Compound  Space group  System  measured  Method  Result
InWO3  Pm-3m  -  -  r2SCAN meta-GGA  mass density 9.17 g/cc; energy relative to competing phases 213 meV atom⁻¹; cohesive energy 5.45 eV atom⁻¹; density of states at the Fermi level 0.22 per eV per atom
ordered CrSn0.5Ge0.5  I4/mmm  -  -  r2SCAN meta-GGA  mass density 6.87 g/cc; energy relative to competing phases 163 meV atom⁻¹; cohesive energy 3.37 eV atom⁻¹; density of states at the Fermi level 0.47 per eV per atom
Cr2GeC  P6_3/mmc  -  Cr2GeC (211 MAX phase, P63/mmc): density = 6.9 g/cm³  r2SCAN meta-GGA  mass density 6.64 g/cc; energy relative to competing phases 13 meV atom⁻¹; cohesive energy 4.65 eV atom⁻¹; density of states at the Fermi level 0.69 per eV per atom
Sc4BN5  Pca2_1  -  -  r2SCAN meta-GGA  mass density 4.19 g/cc; energy relative to competing phases 87 meV atom⁻¹; cohesive energy 6.56 eV atom⁻¹
LuMnAl  Imma  -  -  r2SCAN meta-GGA  mass density 7.50 g/cc; cohesive energy 4.10 eV atom⁻¹; density of states at the Fermi level 0.716 per eV per atom
InSi2Sb  Cc  -  -  r2SCAN+rVV10  mass density 4.42 g/cc; energy relative to competing phases 40 meV atom⁻¹; cohesive energy 3.83 eV atom⁻¹
TeO3  C2/c  no spin  TeO3 (R-3c): density = 5.1 g/cm³  r2SCAN meta-GGA  mass density 5.28 g/cc; cohesive energy 3.37 eV atom⁻¹
CaMgO2  Pmn2_1  -  -  r2SCAN meta-GGA  mass density 3.15 g/cc; energy relative to competing phases 70 meV atom⁻¹; cohesive energy 5.39 eV atom⁻¹
Ga2HfTaN5  Pc  -  -  r2SCAN meta-GGA  mass density 9.12 g/cc; cohesive energy 5.95 eV atom⁻¹
Zn4PF5  Cmcm  -  -  r2SCAN+rVV10  mass density 4.59 g/cc; energy relative to competing phases 58 meV atom⁻¹; cohesive energy 3.44 eV atom⁻¹
Hf7Si  P21/m  -  -  r2SCAN meta-GGA  mass density 12.56 g/cc; energy relative to competing phases 60 meV atom⁻¹; cohesive energy 6.39 eV atom⁻¹; density of states at the Fermi level 0.50 per eV per atom
CaF2-type NiSi2  -  -  density = 4.83 g/cm³ (cubic, 298 K)  r2SCAN meta-GGA  mass density 4.89 g/cc; energy relative to competing phases -30 meV atom⁻¹; cohesive energy 5.01 eV atom⁻¹; density of states at the Fermi level 0.27 per eV per atom
(H3O)Mn(HSO4)(O2)(SO4)·4H2O  P-1  -  -  r2SCAN+U+rVV10  mass density 2.20 g/cc
Ba2SrY2Cu2PtO10  C2/m  -  -  r2SCAN+U  mass density 6.73 g/cc; energy relative to competing phases -7 meV atom⁻¹
PrZn3WN5  P21/c  -  -  r2SCAN meta-GGA  mass density 7.18 g/cc; energy relative to competing phases 59 meV atom⁻¹
RhPdZn2  P4/mmm  -  -  r2SCAN meta-GGA  mass density 10.43 g/cc; energy relative to competing phases -14 meV atom⁻¹; cohesive energy 3.68 eV atom⁻¹; density of states at the Fermi level 0.22 per eV per atom